First-principles data

crystal	space group	theory	result
tetragonal Ba$_2$GeRh$_2$Si	P4mm	r2SCAN+rVV10	ε$_2$^inter(3 eV) 12; ε$_2$^inter(5 eV) 4.6
Hf2AuZn6	P-3m1	r²SCAN	ε$_2$^inter(3 eV) 13; ε$_2$^inter(5 eV) 9.3
tetragonal Cu$_4$YZn$_8$	I4/mmm	r²SCAN	ε$_2$^inter(3 eV) 12; ε$_2$^inter(5 eV) 6.3
Sr2CuAu3Ga4	P-4m2	r²SCAN	ε$_2$^inter(0.5 eV) 96; ε$_2$^inter(0.75 eV) 39; ε$_2$^inter(1 eV) 27; ε$_2$^inter(1.25 eV) 24; ε$_2$^inter(1.5 eV) 24; ε$_2$^inter(2 eV) 18
hexagonal InPdSc	P$\bar{6}$2m	r²SCAN	ε$_2$^inter(3 eV) 12; ε$_2$^inter(5 eV) 8.1
monoclinic Ge$_2$Rh	C2/m	r²SCAN	ε$_2$^inter(0.5 eV) 24; ε$_2$^inter(0.75 eV) 27; ε$_2$^inter(1 eV) 25; ε$_2$^inter(1.25 eV) 19; ε$_2$^inter(1.5 eV) 19; ε$_2$^inter(2 eV) 25
tetragonal CoZn	P4/nmm	r²SCAN	ε$_2$^inter(3 eV) 15; ε$_2$^inter(5 eV) 8.7
tetragonal AuGa$_8$Y$_2$	P4/mmm	r²SCAN	ε$_2$^inter(3 eV) 16; ε$_2$^inter(5 eV) 7.0
orthorhombic S$_6$Sc$_4$Y	Cmcm	r²SCAN	ε$_2$^inter(0.5 eV) 28; ε$_2$^inter(0.75 eV) 12; ε$_2$^inter(1 eV) 6.9; ε$_2$^inter(1.25 eV) 6.2; ε$_2$^inter(1.5 eV) 7.3; ε$_2$^inter(2 eV) 2.3
tetragonal InMg$_7$Sn$_2$	I4/mmm	r²SCAN	ε$_2$^inter(0.5 eV) 17; ε$_2$^inter(0.75 eV) 16; ε$_2$^inter(1 eV) 16; ε$_2$^inter(1.25 eV) 19; ε$_2$^inter(1.5 eV) 27; ε$_2$^inter(2 eV) 39
tetragonal Ag$_4$La$_3$Mg	P4/mmm	r²SCAN	ε$_2$^inter(3 eV) 7.5; ε$_2$^inter(5 eV) 6.0
cubic AlCr$_4$Ti	F$\bar{4}$3m	r²SCAN	ε$_2$^inter(0.5 eV) 84; ε$_2$^inter(0.75 eV) 58; ε$_2$^inter(1 eV) 50; ε$_2$^inter(1.25 eV) 58; ε$_2$^inter(1.5 eV) 51; ε$_2$^inter(2 eV) 36
rhombohedral Ca$_2$PRh	R3m	r2SCAN+rVV10	ε$_2$^inter(0.5 eV) 27; ε$_2$^inter(0.75 eV) 41; ε$_2$^inter(1 eV) 26; ε$_2$^inter(1.25 eV) 16; ε$_2$^inter(1.5 eV) 5.2; ε$_2$^inter(2 eV) 4.4
Ca3AgAu6Ge4	Imm2	r²SCAN	ε$_2$^inter(0.5 eV) 46; ε$_2$^inter(0.75 eV) 41; ε$_2$^inter(1 eV) 33; ε$_2$^inter(1.25 eV) 22; ε$_2$^inter(1.5 eV) 22; ε$_2$^inter(2 eV) 19
rhombohedral ordered HfAs$_{0.5}$P$_{0.5}$	R3m	r²SCAN	ε$_2$^inter(0.5 eV) 23; ε$_2$^inter(0.75 eV) 49; ε$_2$^inter(1 eV) 42; ε$_2$^inter(1.25 eV) 31; ε$_2$^inter(1.5 eV) 24; ε$_2$^inter(2 eV) 20
HfV2B4	Immm	r²SCAN	ε$_2$^inter(3 eV) 15; ε$_2$^inter(5 eV) 12